Relaxed structures from a DFT study of Cu on Ga's site at the As core of the Frank partial of vacancy type in GaAs (F-43m)

They can include metastable forms and reference structures, such as a clean host or a free molecule. Learned potentials proposed many of the starting structures, and made any amorphous part.

The defect in the dipole's cell (As308CuGa307, charge -1, net moment 1 μB), relaxed in r2SCAN:
616
Lattice="21.3215 -21.2769 -1.8854 20.0624 21.2769 1.9412 0 0 16.0337" pbc="T T T"
Ga 10.277 -3.55 -0.07
Ga 26.291 -11.038 0.031
As 26.292 -8.579 0.034
Ga 28.54 -7.613 0.01
As 33.071 -7.454 0.034
Ga 7.87 -6.612 0.045
As 28.513 -5.204 0.023
Ga 24.008 -4.543 0.041
As 7.916 -4.154 0.04
Ga 30.557 -3.881 0.036
Ga 3.365 -2.952 0.037
As 24.101 -2.108 0.038
Ga 29.543 -1.698 0.038
Ga 26.364 -1.223 0.023
As 19.113 -18.345 0.094
Ga 21.505 -17.586 0.097
As 21.59 -15.121 0.075
Ga 23.951 -14.345 0.061
Ga 16.95 -14.103 0.078
As 23.973 -11.878 0.052
As 17.003 -11.637 0.07
Ga 19.35 -10.95 0.065
Ga 12.43 -10.398 0.077
As 19.38 -8.5 0.061
As 12.444 -7.946 0.085
Ga 21.702 -7.755 0.052
Ga 14.811 -7.385 0.055
Ga 35.275 -6.263 0.053
As 21.708 -5.309 0.051
As 14.841 -4.954 0.054
Ga 17.185 -4.327 0.062
As 35.283 -3.736 0.052
Ga 37.643 -2.853 0.058
As 17.24 -1.909 0.084
Ga 19.554 -1.173 0.065
Ga 12.627 -0.607 0.067
As 3.517 -0.471 0.059
As 37.715 -0.356 0.053
Ga 14.941 2.11 0.211
As 12.59 1.739 0.851
Ga 9.467 7.573 1.792
As 7.207 -0.624 1.937
As 7.36 6.199 1.949
As 14.09 7.65 1.924
As 9.534 10.033 1.88
Ga 11.685 11.333 1.914
Ga 27.463 -14.282 2.038
As 27.474 -11.779 2.047
Ga 29.688 -10.621 2.019
As 29.762 -8.156 2.035
Ga 25.152 -7.765 2.041
Ga 31.894 -6.784 2.042
As 25.151 -5.314 2.042
As 11.312 -4.466 2.043
Ga 27.41 -4.386 2.027
As 31.891 -4.273 2.042
As 4.513 -3.836 2.037
Ga 6.893 -3.097 2.039
Ga 34.058 -2.935 2.049
As 27.728 -1.954 2.031
As 13.69 -1.71 2.05
Ga 22.992 -1.247 2.046
As 34.069 -0.306 2.043
Ga 4.871 0.286 2.045
Ga 31.878 0.993 2.032
As 22.987 1.18 2.043
Ga 25.295 1.954 2.032
As 4.995 2.805 2.015
As 32.159 3.476 2.023
Ga 7.41 3.617 1.978
Ga 34.545 4.031 2.025
As 25.301 4.361 2.023
As 18.533 4.523 2.041
Ga 27.646 4.928 2.021
Ga 20.82 5.303 2.025
As 34.654 6.517 2.014
As 27.725 7.361 2.006
As 20.844 7.742 1.993
Ga 30.104 7.867 2.009
Ga 23.159 8.482 1.998
Ga 16.332 8.58 1.963
As 30.125 10.323 2
As 23.189 10.924 1.984
As 16.306 11.023 1.951
Ga 25.529 11.611 1.99
Ga 18.611 11.865 1.966
As 25.568 14.055 1.981
As 18.639 14.321 1.957
Ga 20.98 15.105 1.969
As 21.051 17.563 1.962
As 22.691 -18.41 2.106
Ga 17.944 -17.493 2.096
As 25.125 -15.152 2.072
As 18.067 -15.014 2.082
Ga 20.431 -14.281 2.079
As 20.483 -11.816 2.068
As 13.548 -11.336 2.069
Ga 22.82 -11.048 2.057
Ga 15.9 -10.715 2.072
As 22.843 -8.588 2.054
As 15.922 -8.265 2.07
As 8.958 -7.562 2.053
Ga 18.268 -7.622 2.065
Ga 11.304 -6.946 2.055
As 18.292 -5.186 2.066
Ga 20.606 -4.454 2.057
Ga 13.719 -4.104 2.058
As 20.686 -2.017 2.058
Ga 16.067 -1.074 2.072
Ga 38.961 0.451 2.055
As 16.25 1.317 2.087
Ga 18.515 2.092 2.06
Ga 13.972 5.253 2.121
As 11.55 4.747 2.521
As 12.733 1.496 3.375
As 10.847 6.883 3.667
Ga 12.893 8.276 3.906
As 12.891 10.711 3.925
As 15.149 14.248 3.945
As 26.283 -8.576 4.05
As 12.446 -7.933 4.036
Ga 28.515 -7.58 4.031
As 33.076 -7.469 4.044
As 28.499 -5.182 4.04
Ga 24.011 -4.544 4.048
Ga 30.556 -3.878 4.043
Ga 3.359 -2.958 4.028
Ga 29.542 -1.696 4.02
Ga 26.367 -1.228 4.045
As 3.5 -0.477 4.008
Ga 1.171 0.392 4.006
As 30.536 0.5 4.041
Ga 35.365 0.514 4.039
As 26.399 1.152 4.046
Ga 21.857 2.019 4.048
Ga 15.025 2.11 4.02
As 8.542 2.602 4.038
As 35.621 3.046 4.034
Ga 3.77 3.642 3.989
As 28.737 4.118 4.044
As 21.912 4.453 4.036
Ga 31.126 4.48 4.039
Ga 24.219 5.194 4.043
Ga 17.422 5.344 4.043
As 31.212 6.938 4.018
Ga 33.577 7.482 4.02
As 24.272 7.623 4.002
As 17.436 7.777 3.987
Ga 26.612 8.279 3.989
Ga 19.732 8.585 3.998
As 26.643 10.711 3.988
As 19.748 11.033 3.977
Ga 29.017 11.258 4
Ga 15.13 11.77 3.954
Ga 22.074 11.798 3.985
As 22.122 14.252 3.975
Ga 24.476 14.976 3.984
Ga 17.468 15.128 3.959
As 17.506 17.598 3.951
Ga 19.878 18.398 3.961
As 19.977 20.875 3.954
As 19.113 -18.346 4.105
Ga 21.505 -17.588 4.109
As 21.586 -15.123 4.088
Ga 23.945 -14.347 4.077
Ga 16.949 -14.108 4.083
As 23.965 -11.879 4.066
As 17.003 -11.643 4.074
Ga 19.35 -10.952 4.072
Ga 26.277 -11.036 4.05
Ga 12.437 -10.387 4.057
As 19.381 -8.502 4.067
Ga 21.704 -7.757 4.059
Ga 14.81 -7.367 4.079
Ga 7.859 -6.625 4.057
Ga 35.276 -6.265 4.059
As 21.711 -5.311 4.059
As 14.834 -4.931 4.082
Ga 17.183 -4.323 4.071
As 7.896 -4.158 4.053
As 35.283 -3.737 4.052
Ga 37.642 -2.852 4.066
As 24.103 -2.11 4.051
As 17.24 -1.905 4.057
Ga 19.553 -1.166 4.051
Ga 12.688 -0.792 4.118
As 37.713 -0.355 4.057
Ga 8.187 0.09 4.099
As 19.559 1.264 4.089
As 15.161 4.504 4.08
Ga 10.265 -3.638 4.16
Ga 11.008 3.088 4.236
As 10.332 -1.22 4.8
Ga 28.614 1.828 4.801
Ga 9.559 7.321 5.79
As 9.599 9.876 5.837
As 7.349 6.144 5.904
As 13.993 7.526 5.94
Ga 11.684 11.308 5.927
As 27.49 -11.805 6.04
Ga 29.717 -10.669 5.961
As 29.775 -8.188 6.007
Ga 31.892 -6.783 6.04
Ga 27.408 -4.376 6.047
As 31.891 -4.268 6.048
As 4.472 -3.851 6.043
As 27.746 -1.949 6.046
Ga 4.666 0.327 6.039
Ga 31.937 0.872 6.042
As 22.943 1.169 6.049
Ga 25.222 1.914 6.039
As 4.957 2.813 6.005
As 32.156 3.412 6.032
Ga 7.384 3.589 6.011
Ga 34.53 4.021 6.036
As 25.342 4.343 6.029
Ga 27.672 5.063 6.026
Ga 20.804 5.292 6.041
As 34.652 6.509 6.027
As 27.711 7.459 6.013
As 20.857 7.734 5.999
Ga 30.108 7.886 6.016
Ga 16.248 8.515 5.981
Ga 23.168 8.483 6.004
As 30.133 10.338 6.007
As 23.189 10.923 5.991
As 16.283 10.978 5.963
Ga 25.534 11.589 5.998
Ga 18.591 11.843 5.976
As 25.563 14.039 5.991
As 18.628 14.305 5.966
Ga 20.972 15.096 5.974
As 21.045 17.557 5.967
As 22.699 -18.41 6.12
Ga 17.942 -17.493 6.105
As 25.142 -15.153 6.08
As 18.064 -15.012 6.092
Ga 20.426 -14.281 6.09
Ga 27.501 -14.316 6.052
As 20.48 -11.816 6.079
As 13.538 -11.316 6.074
Ga 22.815 -11.046 6.07
Ga 15.899 -10.73 6.077
As 22.841 -8.586 6.065
As 15.924 -8.285 6.07
Ga 25.148 -7.759 6.053
As 8.973 -7.572 6.058
Ga 18.267 -7.628 6.072
Ga 11.358 -7.09 6.07
As 25.15 -5.308 6.054
As 18.29 -5.193 6.071
As 11.408 -4.665 6.069
Ga 20.602 -4.46 6.062
Ga 13.742 -4.011 6.091
Ga 6.842 -3.167 6.061
Ga 34.074 -2.951 6.057
As 20.659 -2.026 6.063
As 13.849 -1.568 6.125
Ga 22.97 -1.258 6.053
Ga 16.197 -1.034 6.079
As 6.925 -0.639 6.091
As 34.13 -0.336 6.052
Ga 38.964 0.45 6.066
As 16.051 1.369 6.126
Ga 18.383 2.108 6.076
As 18.504 4.535 6.068
Ga 13.893 5.076 6.069
As 12.092 3.451 6.371
As 10.378 -1.193 7.33
Ga 28.614 1.829 7.274
As 10.705 6.86 7.848
Ga 12.827 8.198 7.938
As 12.874 10.662 7.937
Ga 26.29 -11.039 8.047
As 26.292 -8.58 8.05
Ga 28.539 -7.613 8.025
As 28.513 -5.204 8.04
As 7.916 -4.172 8.049
Ga 10.279 -3.621 7.974
Ga 26.363 -1.223 8.039
Ga 8.33 0.199 7.971
Ga 1.166 0.393 8.044
As 30.534 0.5 8.04
As 26.399 1.156 8.034
As 19.566 1.258 8.05
As 35.621 3.043 8.041
Ga 3.781 3.644 8.012
As 28.736 4.124 8.013
As 21.921 4.451 8.039
Ga 31.126 4.481 8.02
Ga 24.224 5.192 8.015
As 31.212 6.939 8.019
Ga 33.573 7.496 8.024
As 24.27 7.622 8.014
As 17.446 7.778 7.982
Ga 26.61 8.275 8.034
Ga 19.74 8.583 7.993
As 26.64 10.706 8.013
As 19.749 11.03 7.982
Ga 29.012 11.251 8.01
Ga 15.11 11.755 7.959
Ga 22.074 11.793 7.992
As 15.143 14.242 7.954
As 22.113 14.246 7.983
Ga 24.464 14.96 7.989
Ga 17.464 15.126 7.966
As 17.506 17.598 7.959
Ga 19.882 18.401 7.969
As 19.994 20.878 7.965
As 19.113 -18.345 8.113
Ga 21.505 -17.586 8.118
As 21.589 -15.121 8.094
Ga 23.95 -14.346 8.084
Ga 16.95 -14.103 8.095
As 23.973 -11.879 8.07
As 17.003 -11.638 8.086
Ga 19.349 -10.951 8.082
Ga 12.432 -10.404 8.091
As 19.38 -8.5 8.077
As 12.448 -7.952 8.099
Ga 21.701 -7.755 8.069
As 33.071 -7.456 8.051
Ga 14.815 -7.391 8.07
Ga 7.869 -6.638 8.06
Ga 35.275 -6.263 8.07
As 21.708 -5.309 8.067
As 14.848 -4.96 8.068
Ga 24.007 -4.541 8.058
Ga 17.191 -4.328 8.077
Ga 30.557 -3.881 8.053
As 35.282 -3.736 8.069
Ga 3.36 -2.958 8.051
Ga 37.642 -2.853 8.076
As 24.1 -2.108 8.054
As 17.246 -1.909 8.097
Ga 29.542 -1.698 8.054
Ga 19.558 -1.173 8.08
Ga 12.696 -0.603 8.097
As 3.498 -0.474 8.072
As 37.714 -0.356 8.073
Ga 35.365 0.512 8.066
Ga 21.861 2.017 8.054
As 8.584 2.817 8.052
As 15.107 4.519 8.114
Ga 17.382 5.347 8.078
Ga 14.953 2.114 8.227
Ga 10.722 4.345 8.167
As 12.601 1.73 8.878
Ga 9.473 7.564 9.809
As 14.091 7.654 9.942
As 9.534 10.026 9.896
Ga 11.685 11.331 9.931
Ga 29.687 -10.622 10.034
As 29.762 -8.157 10.049
Ga 27.409 -4.385 10.043
As 27.727 -1.954 10.047
Ga 31.877 0.993 10.049
Ga 25.295 1.954 10.049
As 4.978 2.811 10.036
As 32.159 3.476 10.04
Ga 34.545 4.03 10.042
As 25.3 4.361 10.04
Ga 27.646 4.928 10.038
Ga 20.822 5.303 10.042
As 7.363 6.179 9.962
As 34.654 6.517 10.03
As 27.725 7.36 10.023
As 20.845 7.742 10.01
Ga 30.104 7.865 10.025
Ga 23.159 8.481 10.014
Ga 16.336 8.582 9.98
As 30.125 10.32 10.015
As 23.189 10.924 10
As 16.307 11.024 9.968
Ga 25.529 11.606 10.007
Ga 18.613 11.865 9.983
As 25.565 14.052 9.996
As 18.639 14.321 9.974
Ga 20.98 15.104 9.986
As 21.048 17.563 9.979
As 22.696 -18.412 10.128
Ga 17.944 -17.493 10.115
As 25.128 -15.156 10.091
As 18.067 -15.014 10.1
Ga 20.43 -14.282 10.099
Ga 27.467 -14.288 10.058
As 20.482 -11.817 10.086
As 27.475 -11.783 10.058
As 13.549 -11.338 10.086
Ga 22.819 -11.048 10.076
Ga 15.901 -10.717 10.089
As 22.842 -8.589 10.07
As 15.923 -8.267 10.087
Ga 25.151 -7.765 10.057
As 8.961 -7.571 10.071
Ga 18.269 -7.623 10.082
Ga 11.311 -6.967 10.073
Ga 31.894 -6.785 10.058
As 25.15 -5.314 10.058
As 18.294 -5.186 10.083
As 11.327 -4.49 10.072
Ga 20.607 -4.454 10.074
As 31.89 -4.273 10.058
Ga 13.733 -4.117 10.074
As 4.51 -3.837 10.053
Ga 6.902 -3.166 10.057
Ga 34.058 -2.935 10.067
As 20.687 -2.017 10.075
As 13.711 -1.723 10.075
Ga 22.992 -1.247 10.063
Ga 16.083 -1.077 10.089
As 7.177 -0.654 10.054
As 34.068 -0.306 10.061
Ga 4.824 0.307 10.051
Ga 38.96 0.451 10.076
As 22.987 1.18 10.06
As 16.255 1.315 10.105
Ga 18.519 2.093 10.076
Ga 7.39 3.593 10.057
As 18.535 4.523 10.059
Ga 13.989 5.258 10.142
As 11.568 4.739 10.559
As 12.745 1.493 11.396
As 10.849 6.88 11.687
Ga 12.895 8.276 11.924
As 12.891 10.711 11.942
Ga 28.515 -7.581 12.046
Ga 29.541 -1.696 12.036
As 3.527 -0.48 12.041
Ga 1.185 0.39 12.028
Ga 15.036 2.112 12.04
Ga 3.776 3.637 12.035
As 31.212 6.937 12.035
Ga 33.577 7.48 12.037
As 24.272 7.622 12.019
As 17.438 7.779 12.004
Ga 26.611 8.277 12.006
Ga 19.733 8.586 12.015
As 26.643 10.709 12.005
As 19.749 11.034 11.994
Ga 29.018 11.25 12.017
Ga 15.131 11.77 11.971
Ga 22.076 11.798 12.002
As 15.15 14.249 11.962
As 22.123 14.253 11.992
Ga 24.478 14.969 12.004
Ga 17.469 15.129 11.976
As 17.507 17.598 11.969
Ga 19.879 18.398 11.98
As 19.979 20.875 11.978
As 19.115 -18.346 12.122
Ga 21.508 -17.59 12.131
As 21.589 -15.124 12.106
Ga 23.948 -14.349 12.099
Ga 16.948 -14.108 12.101
As 23.966 -11.881 12.082
As 17.003 -11.643 12.092
Ga 19.35 -10.952 12.09
Ga 26.278 -11.038 12.064
Ga 12.438 -10.391 12.074
As 26.283 -8.577 12.064
As 19.381 -8.501 12.085
As 12.448 -7.94 12.057
Ga 21.704 -7.757 12.076
As 33.076 -7.467 12.061
Ga 14.811 -7.37 12.097
Ga 7.863 -6.635 12.076
Ga 35.277 -6.265 12.076
As 21.711 -5.311 12.076
As 28.499 -5.182 12.055
As 14.837 -4.934 12.104
Ga 24.011 -4.545 12.065
Ga 17.186 -4.325 12.088
As 7.903 -4.172 12.082
Ga 30.555 -3.878 12.059
As 35.283 -3.737 12.069
Ga 3.367 -2.961 12.055
Ga 37.642 -2.852 12.083
As 24.102 -2.111 12.069
As 17.242 -1.906 12.079
Ga 19.555 -1.167 12.07
Ga 26.367 -1.229 12.062
Ga 12.702 -0.801 12.13
As 37.713 -0.355 12.076
As 30.536 0.5 12.058
Ga 35.364 0.515 12.057
As 26.398 1.152 12.063
As 19.56 1.264 12.106
Ga 21.857 2.019 12.065
As 8.556 2.597 12.086
As 35.621 3.047 12.051
As 28.737 4.117 12.061
As 15.166 4.506 12.104
As 21.912 4.453 12.054
Ga 31.125 4.48 12.056
Ga 24.219 5.193 12.06
Ga 17.426 5.345 12.062
Ga 10.273 -3.648 12.175
Ga 8.248 0.083 12.204
Ga 11.023 3.077 12.272
As 10.365 -1.244 12.801
Ga 28.613 1.828 12.818
Ga 9.554 7.329 13.814
As 7.352 6.152 13.92
As 9.599 9.881 13.853
Ga 11.685 11.31 13.944
Ga 29.717 -10.665 13.978
As 29.774 -8.185 14.023
As 4.989 2.804 14.034
As 32.156 3.412 14.049
As 25.341 4.342 14.046
Ga 27.671 5.062 14.043
As 34.652 6.509 14.044
As 13.995 7.528 13.958
As 27.711 7.458 14.03
As 20.856 7.734 14.016
Ga 30.107 7.886 14.033
Ga 16.248 8.516 13.998
Ga 23.168 8.482 14.021
As 30.133 10.337 14.026
As 23.189 10.922 14.008
As 16.284 10.98 13.98
Ga 25.533 11.587 14.015
Ga 18.592 11.844 13.994
As 25.564 14.037 14.011
As 18.63 14.306 13.983
Ga 20.974 15.097 13.993
As 21.05 17.559 13.984
As 22.706 -18.411 14.137
Ga 17.942 -17.492 14.122
As 25.148 -15.158 14.097
As 18.064 -15.012 14.109
Ga 20.427 -14.281 14.106
Ga 27.504 -14.307 14.069
As 20.48 -11.815 14.095
As 27.49 -11.798 14.055
As 13.537 -11.315 14.094
Ga 22.816 -11.046 14.086
Ga 15.899 -10.729 14.095
As 22.841 -8.586 14.081
As 15.923 -8.284 14.091
Ga 25.149 -7.761 14.07
As 8.972 -7.572 14.082
Ga 18.267 -7.627 14.09
Ga 11.357 -7.087 14.088
Ga 31.892 -6.782 14.057
As 25.151 -5.31 14.071
As 18.289 -5.193 14.091
As 11.405 -4.667 14.091
Ga 20.601 -4.46 14.08
Ga 27.409 -4.378 14.064
As 31.89 -4.267 14.064
Ga 13.734 -4.007 14.106
As 4.479 -3.853 14.065
Ga 6.847 -3.141 14.079
Ga 34.074 -2.951 14.074
As 20.658 -2.026 14.082
As 27.746 -1.949 14.063
As 13.844 -1.565 14.148
Ga 22.969 -1.259 14.071
Ga 16.192 -1.036 14.1
As 34.129 -0.336 14.069
Ga 4.741 0.306 14.076
Ga 38.97 0.45 14.082
Ga 31.936 0.872 14.059
As 22.942 1.168 14.067
As 16.052 1.367 14.147
Ga 25.221 1.914 14.056
Ga 18.382 2.107 14.094
Ga 7.426 3.598 14.092
Ga 34.53 4.021 14.054
As 18.504 4.534 14.086
Ga 13.887 5.078 14.088
Ga 20.804 5.292 14.059
As 7.001 -0.653 14.18
As 12.082 3.469 14.407
As 10.298 -1.137 15.327
Ga 28.614 1.83 15.291
As 10.705 6.865 15.868
Cu 8.371 0.225 15.984
Ga 3.796 3.633 16.031
As 28.736 4.124 16.031
Ga 31.126 4.481 16.037
Ga 24.224 5.192 16.033
As 31.212 6.939 16.036
Ga 33.573 7.496 16.042
As 24.269 7.621 16.031
As 17.445 7.777 15.999
Ga 12.825 8.198 15.954
Ga 19.738 8.582 16.01
As 12.875 10.663 15.954
As 26.639 10.706 16.031
As 19.748 11.029 15.999
Ga 29.011 11.254 16.029
Ga 15.109 11.755 15.976
Ga 22.073 11.793 16.009
As 15.143 14.243 15.971
As 22.113 14.245 16.001
Ga 24.464 14.962 16.01
Ga 17.465 15.127 15.983
As 17.508 17.598 15.976
Ga 19.886 18.401 15.987
As 20.003 20.878 15.983
Ga 1.184 0.391 16.059
As 30.534 0.5 16.057
Ga 35.366 0.512 16.081
As 26.399 1.156 16.051
As 19.564 1.258 16.068
Ga 21.86 2.016 16.072
As 8.631 2.765 16.086
As 35.621 3.044 16.058
As 15.103 4.516 16.131
As 21.92 4.45 16.057
Ga 17.377 5.346 16.095
Ga 26.61 8.275 16.051
Ga 10.629 4.349 16.161
